Ta5W4Ru [P4/mmm, tetragonal]; HISS; calculated Eg 0.00 eV
K5AgO2Se [P4/mmm, tetragonal]; HSE06; bulk elastic modulus 25 GPa
CdGaSbTe [R3m]; r2SCAN (remark: doubtful: the gap is so narrow that the bands may be inverted); electron band mass 0.02 m0
cubic perovskite RbCdF3; GW (G0W0@r2SCAN); calculated minimum direct energy gap 8.094 eV; median energy of optical transitions 17.99 eV